Calculated properties

| Crystal | Symmetry | System | Method | Remark | Result | experiment |
|---|---|---|---|---|---|---|
| TlAsTe2 | R3m | - | r²SCAN+SOC | - | formation energy -0.09 eV atom⁻¹ | - |
| calcium tungstate | I4_1/a, no. 88 | - | mTASK | - | theoretical electronic band gap 5.39 eV | - |
| xenon | P6_3/mmc, no. 194 | P = 1.5 GPa | LDA | - | theoretical smallest valence-to-conduction band gap at the same k-point 6.011 eV | Xe (fcc, Fm-3m) at ambient pressure: band gap = 9.3 eV |
| Mg7CdO8 | Cmmm | - | WC | - | theoretical smallest valence-to-conduction band gap at the same k-point 3.415 eV | - |
| TiTa2Mo | F-43m | on the lattice of TiV2Mo | HSE06 | - | theoretical electronic band gap 0.00 eV | - |
| HfZrSnSe6 | P312, no. 149 | - | mBEEF | - | hole effective mass (harmonic mean over directions) 0.590 m₀ | - |
| ordered Si0.5Sn0.5 | Cm, no. 8 | P = 3 GPa | PET-OMat-S (machine-learned potential) | - | mean atomic volume 26.2 Å^3/atom | - |
| K2AuCoO4 | Pm, no. 6 | - | mBEEF | doubtful: it includes the strain energy of another functional's geometry | formation energy -1.29 eV atom⁻¹ | - |
| Mo2Sn3Si | Fmm2 | - | PBEsol | - | theoretical electronic band gap 0.00 eV | - |
| TeO3 | R-3c | -0.8% biaxial strain in the (10-10) plane | LDA | - | E(ε) − E(0) 1.512 meV atom⁻¹; mean biaxial stress (tension positive) -2.285 GPa | - |
| AlPOSe3 | P1, no. 1 | - | HSE06 | - | theoretical electronic band gap 2.98 eV | - |
| NbSnO4 | P2_13, no. 198 | - | CHGNet 0.3.0 (machine-learned potential) | - | mean atomic volume 17.5 Å^3/atom | - |
| SrCaPtAu | C2 | - | r²SCAN+D3(BJ) | - | electronic density of states near the Fermi level (within about 0.4 eV) 0.359 states/eV per atom | - |
| HfTiAsP | P-6m2, no. 187 | - | MACE-MPA-0 (machine-learned potential) | - | G_VRH 86.08 GPa; aggregate Young's modulus Y (VRH) 211.8 GPa; elastic stiffness coefficient c11 214.8 GPa; elastic stiffness coefficient c12 65.54 GPa; elastic stiffness coefficient c13 98.97 GPa; elastic stiffness coefficient c33 228.2 GPa | - |
| Ag3Ga | Pm-3m, no. 221 | +1.6% biaxial strain parallel to (111), zero out-of-plane strain | PBEsol | - | lowest optical phonon frequency at Γ (imaginary shown as negative) 81.14 cm^-1 | - |
| Si4C3Ge | Pmm2, no. 25 | ε_biax = -1% in the (001) plane | PBEsol | without LO-TO splitting | ω_max(Γ) 807 cm^-1 | - |
| Ag5BrI4 | I4/mmm | - | HSE06 | - | theoretical smallest valence-to-conduction band gap at the same k-point 3.213 eV | - |
| NaGaSn | P63/mmc | - | SevenNet-l3i5 (machine-learned potential) | doubtful: it relaxed to a cell whose proportions differ from the given one's by over 8% | elastic stiffness coefficient c44 5.68 GPa; Poisson's ratio from the Hill-averaged bulk and shear moduli 0.329; isotropic aggregate VP 2.844 km s⁻¹; S-wave velocity of the polycrystalline material 1.435 km s⁻¹; Debye temperature from elastic constants 158.0 K | - |
| cesium cyanide | Pmmn, no. 59 | - | r2SCAN | - | crystal density 2.798 g/cm³; average nearest-neighbour interatomic distance 1.852 Å; cell parameter a 4.814 Å; lattice parameter b 6.836 Å; c-axis lattice parameter 5.731 Å; mean Cs-site bond distance (CN = 8) 3.393 Å | CsCN (cubic, Pm-3m): density = 3.34 g/cm³ (298 K) |
| manganese diselenide | P6_3/mmc, no. 194 | at the lattice parameters of VSe2 | PBEsol+DMFT | - | largest paramagnetic-state d-shell local moment at long times 2.791 μ_B; largest instantaneous d-shell magnetic moment 3.139 μ_B | - |
| Cd2HgMnS4 | R3m, no. 160 | - | HSE06 | not the ground state; doubtful: it includes the strain energy of another functional's geometry | formation energy -0.73 eV atom⁻¹ | - |
| SrAgCuZn | R3m | - | PBEsol | - | mean atomic volume 21.8 Å^3/atom | - |
| NiAu4Li | P4/mmm, no. 123 | - | r²SCAN+rVV10 | - | mean atomic volume 15.3 Å^3/atom | - |
| Pt2Al3 | I4/mmm | - | HSE06 | without LO-TO splitting | ω_max(Γ) 420 cm^-1 | - |
| iridium oxide | P4_2/mnm, no. 136 | ε_biax = -1.2% in the (110) plane | rev-vdW-DF2 | - | electronic density of states near the Fermi level (within about 0.2 eV) 0.471 states/eV per atom | - |
| Ca3NiAl3Si2 | P-62m, no. 189 | - | r2SCAN | - | cell parameter a 6.865 Å; c-axis lattice parameter 4.302 Å; crystal density 2.988 g/cm³; average nearest-neighbour interatomic distance 2.744 Å | - |
| TiCo3B | Pm-3m, no. 221 | at the lattice parameters of ZrCo3B | r2SCAN | doubtful | average nearest-neighbour interatomic distance 2.078 Å; mean Ti-site bond distance (CN = 12) 2.715 Å | - |
| ordered Ga0.875Al0.125S | P3m1, no. 156 | +1% strain applied along the [11-20] axis | HSE06+D3(BJ) | - | theoretical electronic band gap 1.91 eV | - |
| In3Ga2Tl2P7 | R3m, no. 160 | - | r2SCAN | - | crystal density 5.340 g/cm³; average nearest-neighbour interatomic distance 2.487 Å; cell parameter a 4.109 Å; c-axis lattice parameter 70.78 Å; mean Tl-site bond distance (CN = 4) 2.573 Å | - |
| 3R-tantalum disulfide | - | ε_biax = -1% in the (0001) plane | HSEsol | - | theoretical electronic band gap 0.00 eV | - |
| ZrRuAg2 | P4/mmm, no. 123 | - | AM05 | - | mean atomic volume 16.4 Å^3/atom | - |
| SrRhSn | P4/nmm, no. 129 | - | PBEsol+DMFT | - | largest paramagnetic-state d-shell local moment at long times 0.102 μ_B; largest instantaneous d-shell magnetic moment 1.125 μ_B; mass enhancement m*/m 1.086 | - |